Simulation summary

1. AgAl4Ni2Ru (P4/mmm, tetragonal): r2SCAN meta-GGA resistivity at 300 K 15.5 μΩ cm
2. Mo5W (C2/m, monoclinic): DFT (PBEsol) resistivity at 300 K 5.6 μΩ cm
3. InPd7 (Fm-3m, cubic): DFT (PBEsol) resistivity at 300 K 13.7 μΩ cm
4. YHfNb2Ge2 (P4mm): DFT (PBEsol) resistivity at 300 K 35.3 μΩ cm
5. Sc4PS4 (I4/m): DFT (PBEsol) resistivity at 300 K 28.5 μΩ cm
6. dihafnium nitride (Pnnm, orthorhombic): DFT (PBEsol) resistivity at 300 K 28.0 μΩ cm
7. HfMgRhRu (F-43m, cubic): DFT (PBEsol) resistivity at 300 K 8.7 μΩ cm
8. Al2C4Ta3Ti3 (P-3m1, trigonal): r2SCAN meta-GGA resistivity at 300 K 44.7 μΩ cm
9. tantalum disilicide (P4/nmm, tetragonal): r2SCAN meta-GGA resistivity at 300 K 21.0 μΩ cm [experiment: TaSi2 (P6222): resistivity 46.1 μΩ cm (293 K)]
10. TiNbZn (Imm2), on the lattice of TiNbAl: r2SCAN meta-GGA resistivity at 300 K 36.4 μΩ cm
11. CoGe2NiSi2 (R-3m, rhombohedral): DFT (PBEsol) resistivity at 300 K 9.5 μΩ cm
12. TiVW (P4/nmm): DFT (PBEsol) resistivity at 300 K 43.5 μΩ cm